Simulation summary

r2SCAN+D3(BJ) run on Bi2O2Te, (101) film, about 8 Å thick (on the ordered crystal's own axes), with Sb for the outermost Bi finished: ionization energy = 4.99 eV
DFT-r2SCAN run on InGaAl2P4(11-20) slab [R3m, No. 160], slab thickness = 5.9 Å finished: ionization energy = 5.74 eV
HSE06@PBE run on WMo3O12 [Cm, No. 8], two-dimensional crystal, 2-layer slab (remark: doubtful) finished: ionization energy = 9.77 eV
PBEsol+D3(BJ)+SOC run on BiSbSeTe2 [R3m, No. 160], two-dimensional crystal, layer count 1 finished: ionization energy = 5.07 eV
DFT-PBE run on SnGeSi(11-20) slab [P3m1, No. 156], H-capped slab of thickness 8.3 Å finished: ionization energy = 4.51 eV
DFT-r2SCAN run on In2PAs(11-20) slab [R3m, No. 160], slab thickness = 8.5 Å finished: ionization energy = 5.30 eV
DFT-PBEsol run on SnGe3 [P3m1], (11-20) surface, 6.2 Å film, hydrogen-capped finished: ionization energy = 4.94 eV
PBE0@PBE run on 4H-SiC(10-10) slab, H-capped slab of thickness 8.0 Å finished: ionization energy = 5.99 eV
HSE06@PBE run on Al2CO(11-20) slab [P-6m2, No. 187], slab thickness = 3.5 Å finished: ionization energy = 6.13 eV
r2SCAN+rVV10 run on SnBiSbTe4 [P21/m], sheet, 2 layers finished: ionization energy = 4.88 eV
SCAN run on MnBiSbTe4 [R3m], sheet, 2 layers finished: ionization energy = 4.48 eV
DFT-r2SCAN run on HfZr4O10(101) slab [I4/m, No. 87], slab thickness = 8.5 Å finished: ionization energy = 6.62 eV